1. adsorbed zinc cluster of 5 atoms on clean α-Al₂O₃(0001), unreacted on the surface: PBEsol (remark: the same calculation in r2SCAN+rVV10 missed its lab check; the flat form isn't level) energy of the heaped or upright form less the flat-lying form 0.11 eV
2. 5-atom Mo cluster on bare Ti-terminated TiN(111), unreacted on the surface: RPBE (remark: the same calculation in r2SCAN+rVV10 missed its lab check; the slab's magnetism may be an artefact) energy of the heaped or upright form less the flat-lying form 1.16 eV
3. 5-atom Al cluster supported on α-cristobalite SiO₂(101) with a single-silanol density of 4.9 nm⁻², unreacted on the surface: rev-vdW-DF2 (remark: the same calculation in r2SCAN+rVV10 missed its lab check; may include a change of the surface itself; rests on an intact structure that is metastable against reacting with the surface) energy of the heaped or upright form less the flat-lying form -0.18 eV